Relaxed structures from a DFT study of the gas-phase abstraction Ti(N(CH3)2)2Cl2 + CH3 → Ti(CH3NCH2)(N(CH3)2)Cl2 + CH4

They can include metastable forms and fragments. Learned potentials proposed many of the starting structures.

A free molecule (4 C, 2 Cl, 11 H, 2 N and 1 Ti atoms, doublet), relaxed in ωB97X-D3(BJ):
20
pbc="F F F"
Ti -0.539 0.903 1.011
C -1.361 1.68 -1.813
H -2.326 1.877 -1.331
H -1.23 1.909 -2.882
N -0.417 1.197 -1.121
C 0.883 0.934 -1.73
H 1.638 1.528 -1.194
H 0.897 1.186 -2.802
H 1.125 -0.13 -1.591
C 1.481 -1.226 1.348
H 1.875 -1.819 0.499
H 2.102 -0.323 1.458
H 1.603 -1.834 2.264
N 0.093 -0.859 1.141
C -0.806 -1.988 0.987
H -0.524 -2.616 0.119
H -1.839 -1.637 0.835
H -0.8 -2.633 1.885
Cl 0.926 2.558 1.597
Cl -2.781 1.295 1.319

The reactants' complex (5 C, 2 Cl, 15 H, 2 N and 1 Ti atoms, doublet), relaxed in ωB97X-D3(BJ):
25
pbc="F F F"
Ti -0.532 0.519 0.442
C 1.372 0.526 -1.772
H 1.578 -0.356 -2.405
H 2.267 1.175 -1.787
H 0.535 1.084 -2.216
N 1.048 0.124 -0.417
C 2.096 -0.609 0.269
H 3.012 0.002 0.359
H 1.771 -0.885 1.284
H 2.351 -1.536 -0.277
C -1.193 -2.267 -0.504
H -1.92 -2.447 -1.318
H -0.186 -2.225 -0.94
H -1.242 -3.129 0.188
N -1.488 -1.032 0.186
C -2.809 -0.989 0.793
H -2.977 -0.023 1.297
H -2.92 -1.783 1.554
H -3.599 -1.107 0.029
Cl -1.754 2.103 -0.583
Cl -0.342 0.683 2.68
C 1.204 2.992 0.774
H 0.391 3.454 1.336
H 1.321 3.226 -0.286
H 2.016 2.502 1.315
